At the PBE level, a neutral In vacancy (site 4 of 4) in In4GaP5 (Cm) (30-atom cell) shows an average outward breathing displacement of the defect's nearest neighbours of -0.223 angstrom and a maximum change in position of a host atom of 0.254 angstrom. According to r2SCAN, the (010) surface of α-V2O5 (Pmmn) (17.3 Å film) has an IP of 6.9 eV. According to r2SCAN, TiNbCu₂(110) surface (P4mm) (slab thickness = 6.6 Å) has an avg. NN distance rNN of 2.544 angstrom, a film thickness t from the outermost nuclear positions of 4.446 angstrom and a minimum interatomic distance of 2.479 angstrom. According to PBE, Ge₂Si₃ (Cm) has an average volume per atom of 22 Å3/atom.